First-principles data

SiO₂(101) surface (α-cristobalite) bearing 4.9 OH/nm² as single silanols, reaction O-SiH2(NEt2)* → O-SiH2(NHEt)* + CH2=CH2 (alkene elimination; following O-H* + SiH2(NEt2)2 → O-SiH2(NEt2)* + HNEt2; the grafted Si is bonded to one O of the surface), 1.63 nm² slab cell / r²SCAN+rVV10 / r(O-H), bond formed, in the product geometry 1.01 Å / r(N-H), bond formed, in the product geometry 1.02 Å